Computed values

Q: What does GGA-PBEsol give for the (10-10) surface of TaCu (R-3m) (4.0 Å film)?
A: The work function φ is 4.26 eV.